{"compound": "(10-10) trigonal HfZr2Mn9 surface", "space_group": "No. 156", "method": "RPBE", "remark": "on the Zr2Mn side of (10−10), next to Mn and Zr", "ΔE‡(N2* dissociation, RPBE) [eV]": 0.83, "RPBE dissociative adsorption energy of N2 (adjacent fragments) [eV]": -3.47}
{"compound": "Dy2SeS", "space_group": "R3m", "system": "(01-12) surface", "method": "RPBE", "remark": "on the Dy side of (01−12), next to Dy", "ΔE‡(N2* dissociation, RPBE) [eV]": 1.66, "RPBE activation energy for N2 dissociation from the gas phase [eV]": 0.39, "RPBE dissociative adsorption energy of N2 (adjacent fragments) [eV]": -2.88, "RPBE energy of the N2 dissociation transition state relative to the gas-phase molecule and clean surface [eV]": 0.393}
{"compound": "(001) tetragonal Th5PSe4 surface", "space_group": "No. 139", "method": "RPBE", "remark": "on the second side of (001), next to Th", "ΔE‡(N2* dissociation, RPBE) [eV]": 0.90, "RPBE activation energy for N2 dissociation from the gas phase [eV]": 0.48, "RPBE dissociative adsorption energy of N2 (adjacent fragments) [eV]": -1.31, "RPBE energy of the N2 dissociation transition state relative to the gas-phase molecule and clean surface [eV]": 0.48}
{"compound": "(101) tetragonal Zr4AlSi surface", "space_group": "No. 97", "method": "RPBE", "remark": "on the first side of (101), next to Al and Zr", "ΔE‡(N2* dissociation, RPBE) [eV]": 0.54, "RPBE dissociative adsorption energy of N2 (adjacent fragments) [eV]": -3.48}
{"compound": "(110) tetragonal Zr10ReSb5 surface", "space_group": "No. 97", "method": "RPBE", "remark": "on the Zr side of (110), next to Zr", "ΔE‡(N2* dissociation, RPBE) [eV]": 0.81, "RPBE energy of the N2 dissociation transition state relative to the gas-phase molecule and clean surface [eV]": -2.351, "RPBE dissociative adsorption energy of N2 (adjacent fragments) [eV]": -5.21}
{"compound": "(102) orthorhombic Mn3NiP2 surface", "space_group": "No. 26", "method": "RPBE", "remark": "on the second side of (102), next to Mn, Ni and P", "ΔE‡(N2* dissociation, RPBE) [eV]": 2.42, "RPBE activation energy for N2 dissociation from the gas phase [eV]": 2.22, "RPBE dissociative adsorption energy of N2 (adjacent fragments) [eV]": 0.66, "RPBE energy of the N2 dissociation transition state relative to the gas-phase molecule and clean surface [eV]": 2.224}
{"compound": "Cr3NiP4", "space_group": "Pm", "system": "(101) surface", "method": "RPBE", "remark": "on the second side of (101), next to Cr and P", "ΔE‡(N2* dissociation, RPBE) [eV]": 2.00, "RPBE activation energy for N2 dissociation from the gas phase [eV]": 1.87, "RPBE energy of the N2 dissociation transition state relative to the gas-phase molecule and clean surface [eV]": 1.865}
{"compound": "(110) orthorhombic NiIr2 surface", "space_group": "No. 71", "method": "RPBE", "remark": "on (110), next to Ir and Ni", "ΔE‡(N2* dissociation, RPBE) [eV]": 2.70, "RPBE activation energy for N2 dissociation from the gas phase [eV]": 2.44, "RPBE dissociative adsorption energy of N2 (adjacent fragments) [eV]": 0.40, "RPBE energy of the N2 dissociation transition state relative to the gas-phase molecule and clean surface [eV]": 2.44}
{"compound": "(123) orthorhombic Ni8ZnSi2 surface", "space_group": "No. 71", "method": "RPBE", "remark": "on (123), next to Ni and Si", "ΔE‡(N2* dissociation, RPBE) [eV]": 2.76, "RPBE activation energy for N2 dissociation from the gas phase [eV]": 2.23, "RPBE dissociative adsorption energy of N2 (adjacent fragments) [eV]": 0.69, "RPBE energy of the N2 dissociation transition state relative to the gas-phase molecule and clean surface [eV]": 2.228}